Computed values

crystal  symmetry  method  average electron effective mass [mₑ]
Ba3SrCa4Sn4  Pm  r2SCAN meta-GGA  0.26
AgCuAl2Se4  I-42m  DFT (PBEsol)  0.10
MgCd₃Te₃Se  R3m  SCAN  0.12
SnSe₅ (tin selenide)  C2/m  r2SCAN meta-GGA  0.31